Compound; Space group; System; Method; Remark; Formation energy E_f [eV]
BaAu3Bi3; P63/m; neutral Au vacancy, 28-atom cell, from the pure elements; PET-OMat-S (machine-learned potential); -; 0.69
Y3Ni2Zn; P4/mmm; neutral V_Ni defect, 24-atom cell, from the pure elements; PET-OMat-S (machine-learned potential); -; 1.11
ordered Sn0.375Ge0.625; Pmm2; neutral V_Sn defect (site 2 of 3), 32-atom cell, Sn-rich; DFT (r2SCAN); -; 1.67
L12 CrPd3; -; neutral H_i defect, 32-atom cell, Cr-rich; DFT (r2SCAN); -; 0.13
Na2AcBiSe4; P2/m; neutral Bi_Ac defect, 32-atom cell, from the pure elements; DFT (PBEsol); -; 3.83
Zr3TiN4; I4/mmm; neutral Zr vacancy (site 1 of 2), 32-atom cell, from the pure elements; MACE-MPA-0 (machine-learned potential); -; 3.20
Ni2SnSb; P-6m2; neutral V_Sb defect, 32-atom cell, from the pure elements; optB86b-vdW; doubtful: it includes the strain energy of another functional's geometry; 2.74
Y6Bi2Sb3Te; C2/m; neutral Sb_i defect, 36-atom cell, from the pure elements; PET-OMAD-S (machine-learned potential); -; 3.42